DFT results

When Ga2 Se1 Te2 in Cc is calculated with r2SCAN+rVV10, the elastic stiffness constant C11 is 50.4 GPa, the elastic stiffness constant C12 is 19.6 GPa, the elastic stiffness constant C13 is 8.9 GPa, the elastic stiffness constant C22 is 62.2 GPa, the elastic stiffness constant C23 is 13.3 GPa and the elastic stiffness constant C33 is 80.3 GPa.
When Rb2 Te3 Tl2 in C2/m is calculated with r2SCAN+rVV10, the color coordinate L* is 67, the a* coordinate in CIELAB color space is 7, the b* is 25 and the CIELAB chroma C* is 26.
We ran r2SCAN on Ir1 La1 Mg4 in Pmma and found that its plasma energy is 3.40 eV, its square root of the mean-square Fermi velocity is 4.65 ×10⁵ m/s, its λ × ρ_0 is 21.3 ×10⁻¹⁶ Ω m², its lowest Drude plasma frequency is 2.68 eV, its largest intraband plasma frequency is 4.26 eV and its product of resistivity and electron mean free path along the most favourable axis is 14.4 ×10⁻¹⁶ Ω m².
We ran r2SCAN on Cu1 Hf2 Sb3 in P-4m2 and found that its avg. Bader vol. (Hf) is 15.2 Å³, its avg. Bader vol. (Cu) is 16.1 Å³ and its avg. Bader vol. (Sb) is 27.9 Å³.
We ran r2SCAN+rVV10 on Ba2Ag4SnBi3 in P-4m2 and found that its ρ × λ (worst axis) is 61.4 ×10⁻¹⁶ Ω m².
When Ga6 Mg2 Ni1 in C2/m is calculated with r2SCAN, the mean atomic volume is 17 A^3/atom.
When Ir1 La8 Pd2 in C2/m is calculated with r2SCAN, the plasma energy is 2.16 eV, the square root of the mean-square Fermi velocity is 2.58 ×10⁵ m/s, the λ × ρ_0 is 29.1 ×10⁻¹⁶ Ω m², the lowest Drude plasma frequency is 2.04 eV, the largest intraband plasma frequency is 2.23 eV and the product of resistivity and electron mean free path along the most favourable axis is 27.0 ×10⁻¹⁶ Ω m².
When F5 Fe4 O3 in Cm is calculated with r2SCAN+U, the distance to the convex hull is 44 meV/atom and the mass density is 4.51 g/cm^3.